[DFT-PBEsol] NiScMg (Cmcm): ΔH_f = -0.3 eV atom⁻¹
[r2SCAN+D3(BJ)] SnSc₆Se₅ (C2/m): DOS near E_F (about ±0.4 eV) = 0.546 states/eV per atom